Computed values

ωB97M-V//PBE0-D3(BJ) gives the gas-phase reaction SiH3(NiPr2) + HF → SiH2F(NiPr2) + H2 (remark: not checked against measurements; the barrier from the reactants' complex may be much higher) a one-step activation enthalpy at 298 K relative to the separated reactants of 98.2 kJ mol⁻¹, an activation Gibbs energy ΔG‡ at 298 K and 1 bar for a single step, with separated reactants as the zero of energy of 144 kJ mol⁻¹, an activation Gibbs energy ΔG‡ at 500 K and 1 bar for a single step, with separated reactants as the zero of energy of 175 kJ mol⁻¹ and an activation Gibbs energy ΔG‡ at 700 K and 1 bar for a single step, with separated reactants as the zero of energy of 207 kJ mol⁻¹. r2SCAN-D4//PBE0-D3(BJ) predicts that the gas-phase reaction In(iPr)3 → InH(iPr)2 + propene (remark: not checked against measurements) has a Δ‡H at 298 K (one step) of 118.7 kJ mol⁻¹. PW6B95-D3(BJ)//ωB97X-D3(BJ) predicts that the ligand-exchange pathway from Si(OCH3)4 + SiH2Cl2 to SiCl(OCH3)3 + SiH2ClOCH3 in the gas phase (remark: not checked against measurements; part of the path wasn't followed, so the barrier may be higher) has a singlet TS enthalpy relative to isolated reactants (T = 298 K) of 77.6 kJ mol⁻¹. r2SCAN-D4//PBE0-D3(BJ) predicts that the gas-phase reaction SnMe3(NiPr2) → SnHMe3 + iPrN=CMe2 (remark: not checked against measurements) has a Δ‡H at 298 K (one step) of 209.8 kJ mol⁻¹. PBE0-D3(BJ) predicts that the gas-phase reaction AlCl2(NHEt) → AlHCl2 + HN=CHMe (remark: not checked against measurements; the saddle lies below the separated products) has a Δ‡H at 298 K (one step) of 135.8 kJ mol⁻¹ and a molar entropy of activation for one step at 298 K and 1 bar of -13 J/(mol K). ωB97M-V//ωB97X-D3(BJ) predicts that the gas-phase reaction HfCpCl3 + C6H5OH → Hf(OC6H5)Cl3 + CpH (second reactant: a molecular model of a phenolic hydroxyl; surface modeled: an oxidised carbon mask, or a resist) (remark: not checked against measurements) has a singlet TS enthalpy relative to isolated reactants (T = 298 K) of 77.4 kJ mol⁻¹. ωB97M-V//ωB97X-D3(BJ) predicts that the gas-phase abstraction reaction of Ga(CH3)3 with CH3 to give Ga(CH2)(CH3)2 and CH4 (remark: this method missed its lab check on activation energies) has a doublet TS enthalpy relative to isolated reactants (T = 298 K) of 48.5 kJ mol⁻¹. ωB97M(2)//PBE0-D3(BJ) predicts that the gas-phase reaction TiCp(NMe2)3 + HF → TiCpF(NMe2)2 + HNMe2 (remark: not checked against measurements; the reactants first form a complex; the barrier from the reactants' complex may be much higher) has a one-step activation enthalpy at 298 K relative to the separated reactants of -33.9 kJ mol⁻¹. PW6B95-D3(BJ)//ωB97X-D3(BJ) gives the gas-phase reaction MoF6 + Si(OH)(NH2)3 → Mo(OSi(NH2)3)F5 + HF (second reactant: a molecular model of a silanol on nitride; surface modeled: silicon nitride) (remark: not checked against measurements) a singlet TS enthalpy relative to isolated reactants (T = 298 K) of 32.4 kJ mol⁻¹. PBE0-D3(BJ)//ωB97M-V predicts that the gas-phase reaction SiH2Br2 → SiHBr + HBr (remark: not checked against measurements; the saddle lies below the separated products) has a Δ‡H at 298 K (one step) of 253.5 kJ mol⁻¹. ωB97M-V//PBE0-D3(BJ) gives the gas-phase reaction TiI4 + HF → TiFI3 + HI (remark: not checked against measurements; the barrier from the reactants' complex may be much higher) a one-step activation enthalpy at 298 K relative to the separated reactants of 34.0 kJ mol⁻¹, an activation Gibbs energy ΔG‡ at 298 K and 1 bar for a single step, with separated reactants as the zero of energy of 71 kJ mol⁻¹, an activation Gibbs energy ΔG‡ at 500 K and 1 bar for a single step, with separated reactants as the zero of energy of 97 kJ mol⁻¹ and an activation Gibbs energy ΔG‡ at 700 K and 1 bar for a single step, with separated reactants as the zero of energy of 122 kJ mol⁻¹. r2SCAN-D4//PBE0-D3(BJ) gives the gas-phase reaction SnH3(OtBu) → SnH2 + tBuOH (remark: not checked against measurements) a Δ‡H at 298 K (one step) of 173.7 kJ mol⁻¹. r2SCAN-D4//PBE0-D3(BJ) gives the gas-phase reaction P(OtBu)3 + H2O → P(OH)(OtBu)2 + tBuOH (remark: not checked against measurements; the barrier from the reactants' complex may be much higher) a one-step activation enthalpy at 298 K relative to the separated reactants of 154.4 kJ mol⁻¹. ωB97M-V//PBE0-D3(BJ) gives the gas-phase reaction TiCpH(OMe)2 → TiCp(OMe) + MeOH (remark: not checked against measurements; spin-contaminated; the products need a change of spin) a Δ‡H at 298 K (one step) of 215.3 kJ mol⁻¹, an activation Gibbs energy ΔG‡ at 298 K and 1 bar for a single step of 210 kJ mol⁻¹, an activation Gibbs energy ΔG‡ at 500 K and 1 bar for a single step of 208 kJ mol⁻¹ and an activation Gibbs energy ΔG‡ at 700 K and 1 bar for a single step of 205 kJ mol⁻¹. ωB97M(2)//PBE0-D3(BJ) predicts that the gas-phase reaction Zr(OiPr)4 + H2S → Zr(OiPr)3(SH) + iPrOH (remark: not checked against measurements; the saddle lies below the separated products; the barrier from the reactants' complex may be much higher) has a one-step activation enthalpy at 298 K relative to the separated reactants of 9.1 kJ mol⁻¹. r2SCAN-D4//ωB97X-D3(BJ) gives the gas-phase protolysis Pt(MeCp)(CH3)3 + N2H4 → Pt(NH2NH)(MeCp)(CH3)2 + CH4 (remark: the same calculation in ωB97M-V missed its lab check on activation energies) a singlet TS enthalpy relative to isolated reactants (T = 298 K) of 146.3 kJ mol⁻¹. r2SCAN-D4//ωB97X-D3(BJ) predicts that the gas-phase reaction Zr(N(CH3)2)4 + SiH3NHSiH3 → Zr(N(SiH3)2)(N(CH3)2)3 + HN(CH3)2 (second reactant: a molecular model of an imide bridge; surface modeled: silicon nitride) (remark: not checked against measurements) has a singlet TS enthalpy relative to isolated reactants (T = 298 K) of -14.2 kJ mol⁻¹. r2SCAN-D4//PBE0-D3(BJ) gives the gas-phase reaction TiCl3(NHEt) → TiCl3(NH2) + C2H4 (remark: not checked against measurements) a Δ‡H at 298 K (one step) of 279.1 kJ mol⁻¹. CCSD(T)//PBE0-D3(BJ) gives the gas-phase reaction GaMe2(iPr) → GaHMe2 + propene (remark: the same calculation in ωB97M-V missed its lab check) a Δ‡H at 298 K (one step) of 145.1 kJ mol⁻¹. r2SCAN+rVV10//PBE0-D3(BJ) gives the gas-phase reaction SiCl2I2 → SiCl2 + I2 (remark: the same calculation in ωB97M-V missed its lab check on main-group barriers; the saddle lies below the separated products) a one-step enthalpy of activation, 298 K of 291.9 kJ mol⁻¹. PBE0-D3(BJ) gives the gas-phase reaction SiH3OH → SiH2O + H2 (remark: the same calculation in ωB97M-V missed its lab check on main-group barriers) a one-step enthalpy of activation, 298 K of 264.8 kJ mol⁻¹ and a S(TS) − S(reactants) at 298 K and 1 bar, single step of -8 J/(mol K). ωB97M(2)//ωB97M-V predicts that the gas-phase reaction Ir(C5Me5)(C2H4)2 + NH3 → Ir(NH2)(C2H4)2 + C5Me5H (remark: not checked against measurements; the saddle lies below the separated products; the barrier from the reactants' complex may be much higher) has a one-step activation enthalpy at 298 K relative to the separated reactants of 210.2 kJ mol⁻¹. PBE0-D3(BJ) gives the gas-phase reaction Sc(OiPr)3 → Sc(OH)(OiPr)2 + propene (remark: not checked against measurements) a Δ‡H at 298 K (one step) of 268.2 kJ mol⁻¹ and a molar entropy of activation for one step at 298 K and 1 bar of -5 J/(mol K). ωB97M(2)//PBE0-D3(BJ) gives the gas-phase reaction TiEtCl3 → TiHCl3 + C2H4 (remark: not checked against measurements; the saddle lies below the separated products) a Δ‡H at 298 K (one step) of 140.2 kJ mol⁻¹. PBE0-D3(BJ)//ωB97X-D3(BJ) gives the gas-phase reaction Si(CH3)3(NHSi(CH3)3) + SiH(NH2)3 → SiH(CH3)3 + Si(CH3)3(NHSi(NH2)3) (second reactant: a molecular model of a hydride on nitride; surface modeled: silicon nitride) (remark: not checked against measurements) a singlet TS enthalpy relative to isolated reactants (T = 298 K) of 120.9 kJ mol⁻¹. PW6B95-D3(BJ)//ωB97X-D3(BJ) predicts that the gas-phase reaction Al(CH3CH(CH3)O)(CH3)2 + Si(CH3)(OSiH3)3 → Al(CH3)3 + Si(OSiH3)3(OCH(CH3)2) (second reactant: a molecular model of a methyl; surface modeled: a low-k organosilicate) (remark: not checked against measurements; another of the model's groups binds in the highest saddle, which may lie too low) has a singlet TS enthalpy relative to isolated reactants (T = 298 K) of 40.5 kJ mol⁻¹. PBE0-D3(BJ) predicts that the gas-phase reaction Co(iPr-amd)2 → Co(iPr-amd)(CH3) + CH3CH(CH3)NCNCH(CH3)CH3 (iPr-amd: N,N'-diisopropylacetamidinate) (remark: the same calculation in ωB97M-V missed its lab check on main-group barriers; the saddle lies below the separated products; a bond opens before this saddle, over an unknown barrier) has a one-step enthalpy of activation, 298 K of 229.4 kJ mol⁻¹ and a S(TS) − S(reactants) at 298 K and 1 bar, single step of 2 J/(mol K). PBE0-D3(BJ)//ωB97X-D3(BJ) predicts that the gas-phase abstraction reaction of AlF3 with SiH3 to give AlF2 and SiH3F (remark: the same calculation in ωB97M-V missed its lab check on activation energies; the saddle lies below the separated products) has a doublet TS enthalpy relative to isolated reactants (T = 298 K) of -1.9 kJ mol⁻¹. PBE0-D3(BJ) predicts that the gas-phase reaction Zr(NMe2)4 + HF → ZrF(NMe2)3 + HNMe2 (remark: not checked against measurements; the reactants first form a complex; the barrier from the reactants' complex may be much higher) has a one-step activation enthalpy at 298 K relative to the separated reactants of -55.0 kJ mol⁻¹ and an entropy change from separated reactants to the transition state of one step (298 K, 1 bar) of -152 J/(mol K). r2SCAN-D4//PBE0-D3(BJ) gives the gas-phase reaction GeCp2 + H2O → GeCp(OH) + CpH (remark: not checked against measurements; the barrier from the reactants' complex may be much higher) a one-step activation enthalpy at 298 K relative to the separated reactants of 28.0 kJ mol⁻¹. ωB97M(2)//PBE0-D3(BJ) predicts that the gas-phase reaction BH2Ph → BH + C6H6 (remark: not checked against measurements) has a Δ‡H at 298 K (one step) of 422.3 kJ mol⁻¹. ωB97M-V//PBE0-D3(BJ) gives the gas-phase reaction Ga(dmap)3 + H2O → Ga(OH)(dmap)2 + Hdmap (dmap: 1-dimethylamino-2-propoxo) (remark: not checked against measurements; the barrier from the reactants' complex may be much higher) a one-step activation enthalpy at 298 K relative to the separated reactants of 11.4 kJ mol⁻¹, an activation Gibbs energy ΔG‡ at 298 K and 1 bar for a single step, with separated reactants as the zero of energy of 65 kJ mol⁻¹, an activation Gibbs energy ΔG‡ at 500 K and 1 bar for a single step, with separated reactants as the zero of energy of 100 kJ mol⁻¹ and an activation Gibbs energy ΔG‡ at 700 K and 1 bar for a single step, with separated reactants as the zero of energy of 135 kJ mol⁻¹.